Q: What does TM give for RuCo2CuRh2Al6 (space group Pmm2) (remark: doubtful: it includes the strain energy of another functional's geometry)?
A: The ΔEf is -0.7 eV per atom.

Task: estimate the vdW-DF2 result for Ti2Ir (space group I4/mcm) (remark: doubtful: it includes the strain energy of another functional's geometry).
Answer: ΔEf -0.6 eV per atom

Q: What does r2SCAN give for AuIn2SnBi (space group P3m1)?
A: The ΔEf is 0.0 eV per atom.

Task: estimate the MACE-MPA-0 (machine-learned potential) result for Cd5STe4 (space group R-3m).
Answer: ΔEf -0.3 eV per atom

Task: estimate the rMS-RPBEl result for Bi3InS6 (space group R3m) (remark: doubtful: it includes the strain energy of another functional's geometry).
Answer: ΔEf -0.3 eV per atom

Q: What does MACE-MPA-0 (machine-learned potential) give for LaPd2P (space group Cmmm)?
A: The ΔEf is -1.0 eV per atom.

Task: estimate the PET-OMat-S (machine-learned potential) result for Na2FeH4 (space group I4/mmm).
Answer: ΔEf -0.1 eV per atom

Q: What does PET-OMAD-S+D3(BJ) (machine-learned potential) give for Hf3Si3N8 (space group C2)?
A: The ΔEf is -1.4 eV per atom.

Task: estimate the PBEsol result for ZnY2Cu2 (space group P4/mbm).
Answer: ΔEf -0.3 eV per atom

Q: What does PBEsol give for MoNi3Si5 (space group P3m1)?
A: The ΔEf is -0.4 eV per atom.

Task: estimate the LDA result for Ba2VO3 (space group C2/m) (remark: doubtful: it includes the strain energy of another functional's geometry).
Answer: ΔEf -2.3 eV per atom

Q: What does LDA give for Ag2HfSeO6 (space group Fm-3m) (remark: doubtful: it includes the strain energy of another functional's geometry)?
A: The ΔEf is -1.4 eV per atom.

Task: estimate the r2SCAN result for Ta6AlGa (space group Amm2).
Answer: ΔEf -0.2 eV per atom

Q: What does LAK give for CuPt-ordered InGaSb2?
A: The ΔEf is -0.3 eV per atom.

Q: What does LDA give for V7Si (space group I4/mmm)?
A: The ΔEf is -0.2 eV per atom.

Q: What does HSE06 give for Hf3Zr3RuSb2 (space group P-62m) (remark: doubtful: it includes the strain energy of another functional's geometry)?
A: The ΔEf is -0.7 eV per atom.